Calculated properties

Compound & Symmetry & System & Functional & Remark & Result & observed \\
\hline
Y$_2$SiI$_2$ & R-3m & (0001) slab & r2SCAN+D4 & - & IP 4.75 eV & - \\
CuInSiS$_4$ & I-4 & - & r2SCAN+rVV10 & - & cell volume per atom 21.4 Å³/atom & - \\
MgHg4Te5 & I-4m2 & temperature: 300 & Boltzmann equation in the hybrid HSE06 & k-mesh untested & HSE06-BTE ⟨κ$_l$⟩ at 300 K 1.05 W/(m K); phonon thermal conductivity κ$_{ph}$ in the direction where it is lowest, from the Boltzmann equation with HSE06 at 300 K 0.87 W/(m K); lattice thermal conductivity anisotropy ratio κ$_{max}$/κ$_{min}$ at 300 K (BTE, HSE06) 1.31 & - \\
NbV$_2$C$_2$ & R-3m & (01-15) slab & DFT (r2SCAN) & - & E$_{vac}$ − E$_F$ 4.14 eV & - \\
Ba$_5$SbI$_4$ & I4/m & - & G₀W₀@r2SCAN & - & G0W0/r2SCAN relative band narrowing at E$_F$ 1 %; occupied quasiparticle bandwidth from one-shot GW on r2SCAN 1.01 eV; G0W0 quasiparticle weight at the Fermi level (r2SCAN starting point) 0.69 & - \\
Sr$_3$Mg$_7$Ga$_4$ & C2/m & - & DFT (r2SCAN) & - & ρ$_{calc}$ 3.37 g/cm3; energy relative to competing phases 18 meV/atom; atomization energy per atom 2.34 eV per atom; Fermi-level density of states 0.47 per eV per atom & - \\
Zr$_2$TiO$_6$ & P4$_2$/mnm & - & Boltzmann equation in r2SCAN & - & wave-like tunneling fraction of the lattice thermal conductivity at 300 K from the Boltzmann transport equation with r2SCAN 19.01 %; ratio of maximum to minimum directional lattice thermal conductivity at 300 K from the Boltzmann transport equation with the r2SCAN functional 1.12; κ$_{lat}$ along the lowest-conductivity axis (T = 300 K, BTE, r²SCAN) 4.51 W/(m K); average frequency-normalised phonon broadening at 300 K at the r2SCAN level 5.0 %; mean phonon thermal conductivity at 300 K calculated with the r2SCAN functional 4.69 W/(m K) & - \\
HgAl$_2$Te$_4$ & I-4 & - & r2SCAN+rVV10 & - & ρ$_{calc}$ 5.65 g/cm3; energy relative to competing phases -29 meV/atom; atomization energy per atom 3.06 eV per atom & density = 5.79 g/cm³ (chalcopyrite type, tetragonal) \\
Fe$_2$B$_7$ & Pbam & - & DFT (r2SCAN) & - & cell volume per atom 7.2 Å³/atom & - \\
CaSmMgNbO6 & Pc & - & Boltzmann equation in r2SCAN & - & wave-like tunneling fraction of the lattice thermal conductivity at 300 K from the Boltzmann transport equation with r2SCAN 14.43 %; ratio of maximum to minimum directional lattice thermal conductivity at 300 K from the Boltzmann transport equation with the r2SCAN functional 1.19; κ$_{lat}$ along the lowest-conductivity axis (T = 300 K, BTE, r²SCAN) 3.07 W/(m K); mean phonon Γ/ω at 300 K (r2SCAN BTE) 2.45 %; mean phonon thermal conductivity at 300 K calculated with the r2SCAN functional 3.4 W/(m K) & - \\
scheelite-type barium tungstate & - & - & hybrid DFT (HSE06) & - & theoretical E$_g$ (direct) 6.47 eV; theoretical band-gap energy (incl. SOC) 6.37 eV; ρ$_{calc}$ 6.29 g/cm3; energy relative to competing phases -113 meV/atom & density = 6.4 g/cm³ (tetragonal) \\
ScTe & P63/mmc & - & r2SCAN+rVV10 & - & smallest principal plasma frequency 1.77 eV; maximum directional plasma frequency ω$_p$,max 2.56 eV; ω$_p$ (E ∥ a) 2.56 eV; plasma frequency for light polarized along b 2.56 eV; plasma frequency ω$_p$ along c 1.77 eV; r.m.s. velocity on the Fermi surface 2.94 10⁵ m/s & - \\
Al$_2$Ge$_2$O$_7$ & C2/c & - & hybrid DFT (HSE06) & without LO-TO splitting & highest optical phonon frequency at Γ 992 1/cm & - \\
Na2LiMn(CO3)(PO4) & P1 & - & r2SCAN+U, with HSE06's ε∞ & - & highest zone-centre phonon wavenumber with the longitudinal-optical (LO) correction 1562 1/cm & - \\
Sm$_5$Zn & C2/m & - & DFT (r2SCAN) & - & ρ$_{ph}$(300 K) along the best-conducting direction (r2SCAN, SOC-corrected where applicable) 108.69 μΩ-cm & - \\
Zn$_5$TeSe$_4$ & I-4 & - & r2SCANh, of the electrons alone, at long wavelengths & - & n$_{max}$ − n$_{min}$ 0.002; n 2.523 & - \\